Calculations on a N substitutional on O (N$_{\mathrm{O}}$) in rhombohedral ZnInGaO$_{4}$ (R3m) (ordered crystal model, O site in a 3 Ga/1 Zn coordination shell, defect charge q = -1, N$_{def}$ = 1×10^20 cm^-3, phonon-electron scattering omitted) with r²SCAN + T-matrix and Boltzmann transport (remark: this method missed its lab check on dopants that give free carriers; the defect's scattering is probably a little low; the real, disordered material conducts heat much less well) yield a mean phonon-defect scattering rate (0.5 THz) of 0.0046 ns⁻¹, a mean phonon-defect scattering rate (1 THz) of 0.068 ns⁻¹, a mean phonon-defect scattering rate (1.5 THz) of 0.35 ns⁻¹, a mean phonon-defect scattering rate (2 THz) of 1.7 ns⁻¹, a mean phonon-defect scattering rate (3 THz) of 16 ns⁻¹ and a mean phonon-defect scattering rate (4 THz) of 13 ns⁻¹.
Calculations on an isolated neutral Rb–Pb atom pair (lowest-energy electronic solution found, classical scattering integral over the repulsive part of the pair potential, Pb impact on Rb at rest, energy as E$_{lab}$) with scalar-relativistic r²SCAN (remark: not checked against measurements) yield a nuclear stopping cross section (at 342 eV) of 815 eV Å², a nuclear stopping cross section (at 1027 eV) of 1520 eV Å², a nuclear stopping cross section (at 3424 eV) of 2860 eV Å² and a nuclear stopping cross section (at 10273 eV) of 4680 eV Å².
With transition-state theory on r²SCAN+rVV10, we obtain for bis(cyclopentadienyl)ruthenium adsorbed on methylated amorphous SiO2 (a model of SiOCH), with 2.8 Si-CH3 and 1.4 OH per nm² (1.45 nm² cell) (remark: not checked against measurements; one patch of a glass that a learned potential made; the slab may have a lower form) a Arrhenius activation energy of molecular desorption (250 °C) of 0.64 eV, a log10 of the prefactor of molecular desorption in s⁻¹ (250 °C) of 16.5, a log10 of the rate constant of molecular desorption in s⁻¹ (150 °C) of 8.8, a log10 of the rate constant of molecular desorption in s⁻¹ (250 °C) of 10.3, a log10 of the rate constant of molecular desorption in s⁻¹ (350 °C) of 11.3 and a log10 of the rate constant of molecular desorption in s⁻¹ (450 °C) of 12.0.
Calculations on the loss of one H atom from adsorbed CH$_{3}$OH to the Mo(110) surface, leaving CH$_{2}$OH* and H*, at a CH$_{2}$CHCH$_{2}$ precoverage of 2.7 per nm² (simulation cell of 1.12 nm² in the surface plane) with optB88-vdW//rev-vdW-DF2 (remark: the same calculation in rev-vdW-DF2 missed its lab check on clean surfaces' barriers) yield an activation barrier from the adsorbed reactant of 0.91 eV, a reverse activation barrier from the separately adsorbed products of 1.21 eV and an energy of the transition state less that on the clean surface, both relative to the gas of 0.30 eV.
Calculations on the etch step (*N)2(*NH)SiF + HCl(g) → (*N)2SiClF···*NH2 (HCl adding across the Si-N back bond (to *NH)) on β-Si$_{3}$N$_{4}$(0001) with F and NH coverages of 6.0 and 6.0 nm⁻² (periodic slab with a lateral area of 1.50 nm²) with r²SCAN+rVV10 (remark: one edge is a state of the slab's back) yield a highest occupied level of the slab (before the step, relative to vacuum) of -6.26 eV and a lowest unoccupied level of the slab (before the step, relative to vacuum) of -1.67 eV.
Calculations on Co on Si's site in diamond cubic Si (Fd-3m) (charge -2, spin 3/2, about Td symmetry, nucleus: Si with 4 Si at 2.35 to 2.36 Å, 7.71 Å from the atom with the most spin, mean of 12 alike) with r²SCAN on HSE06 geometries (remark: sensitive to the k-mesh; the isotropic part lacks core polarization) yield an isotropic ²⁹Si hyperfine coupling a of -2.02 MHz and an axial ²⁹Si hyperfine coupling b (A∥ = a + 2b) of -0.33 MHz.
With HSE06 on r²SCAN geometries, we obtain for a Ga atom (bonded to 4 O; 3.90 Å from the defect) at an O vacancy (charge 0; the missing O was bonded to 4 Ga; nearest metals Ga at 1.5 Å, Ga at 1.8 Å, Ga at 2.3 Å, Ga at 2.3 Å and Ga at 3.4 Å) in amorphous Ga2O3 (remark: such values missed their lab check; a learned potential made the glass) a quadrupole coupling C_Q of ⁷¹Ga of -19.8 MHz.
With HSE06 on r²SCAN+rVV10 geometries, we obtain for a free-standing (001) slab of monoclinic (P21/c) HfO$_{2}$ with 8 cation layers (lattice relaxed parallel to the surface, original as-cut areas, both faces bare) (remark: not checked against measurements) a surface energy (mean of both faces) of 1.46 J/m2, an energy relative to the bulk monoclinic (P21/c) phase of 299.4 meV per cation and a magnitude of the difference between its faces' vacuum levels of 0.00 eV.
Calculations on AlN in the sodium chloride structure with Ti occupying 4.17% of the cation positions and C occupying 4.17% of the anion positions (cell and ions relaxed to zero stress, single Al$_{46}$Ti$_{2}$C$_{2}$N$_{46}$ SQS cell) with r²SCAN+rVV10 yield an effective coordination number of Al of 6.0, a mean bond length of Al of 2.025 Å, an effective coordination number of Ti of 5.7, a mean bond length of Ti of 2.050 Å, an effective coordination number of N of 6.0 and a mean bond length of N of 2.026 Å.
Calculations on hexagonal Hf$_{4}$Al$_{3}$ (P6/mmm) (after r2SCAN structural relaxation) with r²SCAN + SOC yield a mean Fermi velocity of 5.39 ×10⁵ m/s.
With r2SCAN, we obtain for a Ga atom (bonded to 4 O; 2.77 Å from the defect) at an O vacancy (charge 0; the missing O was bonded to 3 Ga; nearest metals Ga at 1.6 Å, Ga at 1.7 Å, Ga at 2.4 Å, Ga at 2.8 Å and Zn at 3.1 Å) in amorphous gallium-zinc oxide (2:1 Ga:Zn) (remark: not checked against measurements; a learned potential made the glass; includes a lasting rearrangement of the glass; with the core hole its sign may differ) an initial-state Ga 1s binding-energy shift (relative to its element's mean in the defect-free film) of 0.13 eV and an initial-state Ga 1s binding-energy shift (relative to the same atom without the defect) of 0.13 eV.
With PBEsol on HSE06 geometries, we obtain for an O interstitial defect neighboring an O interstitial defect (O$_{\mathrm{i}}$–O$_{\mathrm{i}}$) in 4H-SiC (P6$_{3}$mc) (4H polytype, charge -1, spin 1/2, about C1 symmetry, nucleus: Si with 1 O at 1.81 Å and 4 C at 1.90 to 2.00 Å, 2.0 Å from the atom with the most spin) (remark: this charge is never the stable one) a net spin on the atom (in its Voronoi cell) of 0.013 electrons.
Calculations on a 3-atom Ir cluster on bare NiSi(010), in the setting Pnma, whose b is the shortest axis (lowest-energy structure found, surface reactions included) with RPBE (remark: the same calculation in r2SCAN+rVV10 missed its lab check; may include a change of the surface itself; it reacts with the surface, and a lower structure may well be missing; the thin slab distorts; the surface is metastable, as it has a lower form) yield a binding energy per atom against isolated adatoms (positive if bound) of 0.15 eV, an energy per atom relative to the bulk metal of -0.69 eV and a binding energy per atom against free atoms (positive if bound) of 7.22 eV.
With ωB97M(2)//PBE0-D3(BJ), we obtain for the gas-phase reaction Zr(MeCp)(OiPr)3 → Zr(MeCp)H(OiPr)2 + Me2CO (remark: not checked against measurements) a reaction enthalpy at 298 K of 207.0 kJ/mol.
With r²SCAN on r²SCAN+rVV10 geometries, we obtain for a Cl atom (bonded to Ta; Cl-Ta 2.27 Å; one of 3 alike) of gaseous tantalum pentachloride (TaCl5) (isolated molecule) a Bader charge of Cl (ground state) of -0.48 e and a Bader charge of Cl (with the core hole, counting its charge) of 0.13 e.
Calculations on gaseous MoFCl5 (name: pentachlorofluoromolybdenum) with B2GP-PLYP-D3(BJ)//ωB97X-D3(BJ) (remark: not checked against measurements; spin-contaminated) yield a vertical ionization energy of 11.21 eV.
Calculations on CH* on Si-terminated PtSi(011) (axis setting b < a < c) (simulation cell of 1.58 nm² in the surface plane) with rev-vdW-DF2 (remark: the surface itself rearranges; lies above a mixture of thinner and denser layers in rev-vdW-DF2) yield a work function (2.5 per nm²) of 4.60 eV, a mean Bader charge per adsorbate (2.5 per nm²) of -1.22 e, a work function (5.1 per nm²) of 4.33 eV, a mean Bader charge per adsorbate (5.1 per nm²) of -1.34 e, a work function (8.9 per nm²) of 4.17 eV and a mean Bader charge per adsorbate (8.9 per nm²) of -1.28 e.
With PBE0-D3(BJ)//ωB97X-D3(BJ), we obtain for the gas-phase dissociative electron attachment e⁻ + AlH(NHMe) → Al(NHMe) + H⁻ (remark: not checked against measurements) a thermochemical threshold energy at 0 K of 1.24 eV.
With PBEsol on rescaled r²SCAN geometries, we obtain for a free-standing 2.32 nm thick (100) film of cubic Cu (Fm-3m) (13 monolayers) (remark: not checked against measurements) an excess energy over the bulk crystal (0 K) of 0.108 eV/atom and an excess energy per nominal surface area (0 K) of 1.78 J/m².
With r²SCAN-D4//ωB97X-D3(BJ), we obtain for electron-attachment-induced NH$_{2}$ loss from gas-phase CoF$_{2}$(NH$_{2}$) giving CoF$_{2}$⁻ (remark: not checked against measurements) a thermochemical threshold energy at 0 K of 0.05 eV.
With r²SCAN+rVV10, we obtain for Y-doped wurtzite Al$_{0.67}$Sc$_{0.33}$N with Y on 8.33% of cation sites (cell and ions relaxed to zero stress, single Al$_{28}$Sc$_{16}$Y$_{4}$N$_{48}$ SQS cell) a mean Born effective charge of Al (perpendicular to c) of 2.67 e, a mean Born effective charge of Al (along c) of 2.75 e, a mean Born effective charge of Sc (perpendicular to c) of 3.01 e, a mean Born effective charge of Sc (along c) of 3.28 e, a mean Born effective charge of Y (perpendicular to c) of 3.20 e and a mean Born effective charge of Y (along c) of 3.37 e.
Calculations on H at an interstitial site in amorphous In-Ga-Zn oxide (In:Ga:Zn = 2:1:2 at. ratio) (161-atom model no. 6, E$_{F}$ = E$_{CBM}$, chemical potential from ½H$_{2}$) with r2SCAN (remark: a learned potential made the glass; not checked against measurements) yield a formation energy at the most stable site (charge +1) of -1.37 eV, a formation energy at the most stable site (charge -1, counting only the hydride at -1) of 1.05 eV and a formation energy at the most stable site (charge -1, as a hydroxyl beside two trapped electrons) of 0.05 eV.
With PBE0-D3(BJ)/SMD//B3LYP-D4, we obtain for the aqueous reaction with reactants H$_{2}$O$_{2}$ and GeH$_{2}$(GeH$_{3}$)$_{2}$ and products GeH(OOH)(GeH$_{3}$)$_{2}$ and H$_{2}$ (in pure water, 1 M undissociated molecules, continuum solvation only) (remark: checked against only a few measurements) a Gibbs energy of reaction at 25 °C of 17.4 kJ/mol.
Calculations on the gas-phase reaction Ba(OiPr)2 → Ba(OiPr) + OiPr with a collision-limit estimate on ωB97M-V//PBE0-D3(BJ) (remark: not checked against measurements) yield a log10 of an upper bound on the high-pressure rate constant in s⁻¹ (200 °C) of -25.6, a log10 of an upper bound on the high-pressure rate constant in s⁻¹ (300 °C) of -17.9 and a log10 of an upper bound on the high-pressure rate constant in s⁻¹ (400 °C) of -12.4.
With RPBE//rev-vdW-DF2, we obtain for the reaction Ru(chd)(CO)2* → Ru(CO)2* + chd* on Ru(10-11) (chd: 1,3-cyclohexadiene) (remark: this method puts whole depositions too far uphill) a reaction energy (each species adsorbed separately) of 0.03 eV.
With ωB97M-V/SMD//B3LYP-D4, we obtain for the aqueous cleavage of the Si-O bond of Si(NHSiH3)2(OH)-OSiH3 (a cluster model of silicon oxynitride) by water (helped by H3PO4) (3 further explicit waters, etchant at 1 mol/L, associative path) (remark: this method missed its lab check) a Gibbs energy of the product complex relative to the separated reactants (25 °C) of 38.3 kJ/mol.
Calculations on the aqueous conversion of [Si(C2H2O3)(OH)2(H2O)] (trigonal bipyramidal, singlet, ligand bound by 1 alcohol O and 1 carboxyl O) to [Si(C2H3O3)(OH)3] (tetrahedral, singlet, ligand bound by 1 alcohol O, protonated at carboxyl O) (balanced by liquid water; ligand, in any protonation state: glycolate) with ωB97M-V/SMD//B3LYP-D4 with 12 explicit outer waters and a learned potential's vibrations (remark: not checked against measurements; unsure by about 10 kJ/mol) yield a standard Gibbs energy change at 25 °C of 7.0 kJ/mol.
With harmonic transition-state theory on optB88-vdW//rev-vdW-DF2, we obtain for acac loss from adsorbed SiH$_{3}$OC(CH$_{3}$)(CHC(CH$_{3}$)(O)), giving acac* + SiH$_{3}$*, on Co/Si-terminated CoSi(100) (acac: acetylacetonate) (remark: the same calculation in rev-vdW-DF2 missed its lab check on barriers; a lower, chelated state may have been missed; it probably has a faster way to split) a log10 of the forward rate constant in s⁻¹ (200 °C) of 0.6, a log10 of the forward rate constant in s⁻¹ (300 °C) of 2.7 and a log10 of the forward rate constant in s⁻¹ (400 °C) of 4.2.
With HSE06 ΔSCF on r²SCAN+rVV10 geometries, we obtain for a surface Al atom (bonded to F and 4 O, and to C of the adsorbate; 1.8 Å below the adsorbate-free surface's top heavy atom) beside intact adsorbed CO on amorphous Al$_{2}$O$_{3}$ surface at a coverage of 7.2 F atoms per nm² (θ = 0.90 nm⁻²) (remark: its lab check passed, but had no case like this; one small patch, and a learned potential made the glass; the surface is metastable, as it has a lower form) a core-level Al 2p3/2 binding-energy shift (relative to the substrate's own line) of 0.80 eV.
Calculations on nickel incorporated substitutionally at one site in the highest atomic plane of the stepped rhodium (211) surface with r²SCAN+rVV10 on rescaled rev-vdW-DF2 geometries (remark: the same calculation in rev-vdW-DF2 missed its lab check on pure metals; the slab may have a lower magnetic state) yield a substitution energy (Ni taken from ferromagnetic solid Ni, Rh returned to solid Rh) of -0.03 eV and a segregation energy (from the like site 4.5 Å deep, negative if this site is favored) of -0.32 eV.
Calculations on the reaction IrH(PF3)4* → IrH(PF3)3* + PF3* on Ir(111) with rev-vdW-DF2 (remark: this method puts whole depositions too far uphill) yield a reaction energy (each species adsorbed separately) of -3.33 eV.
With r²SCAN on r²SCAN+rVV10 geometries, we obtain for the reaction Ta-N + HF → Ta-F + H-N of one molecule with one Ta-N bond in non-crystalline Ta$_{3}$N$_{5}$ (for one 2.16 Å bond chosen as representative, with 7 N around the Ta under attack and 4 Ta around the leaving N, at 101°, 102° and 138° to the bond) (remark: the same calculation in r2SCAN+rVV10 missed its lab check on reaction energies; a learned potential made the glass; other bonds change too; the search is unsure in glasses with a metal; the molecule falls apart with no barrier; the search may have missed a lower form) a reaction energy (from the free gas and the empty glass, negative if favourable) of 0.66 eV.